Calculations on monoclinic TiZrHf2N4 (P2/m) with optB86b-vdW (remark: doubtful: it includes the strain energy of another functional's geometry) yield a formation energy of -1.96 eV per atom.
Calculations on monoclinic In4CdZnSe8 (C2) with r²SCAN yield a formation energy of -0.74 eV per atom.
With PBEsol, we obtain for hexagonal WZrN2 (P-6m2) a formation energy of -1.09 eV per atom.
Calculations on monoclinic Ga2AlN3 (Cm) with PET-MAD-S 1.6 (machine-learned potential) yield a formation energy of -1.00 eV per atom.